First-principles data

crystal & system & functional & remark & result \\
\hline
polar orthorhombic (Pca21) ZrO2 with Y on 6.25% of the cation sites and compensating vacancies on 1.56% of the O sites & (111) film at +1% biaxial strain, one quasi-random Zr30Y2O63 cell, uniform polarization reversal with the polar and spacer layers swapping roles & PBEsol & not checked against measurements & energy barrier to polarisation reversal, ΔEb 26.4 meV per formula unit; reaction energy of polarization switching, E_final − E_initial, without dopant rearrangement 13.6 meV per formula unit; half the switched polarization along c 45.6 μC cm⁻² \\
gas-phase reaction AlF2I → AlF2 + I & - & CCSD(T)//PBE0-D3(BJ) & not checked against measurements & 298 K enthalpy of reaction 336.8 kJ/mol \\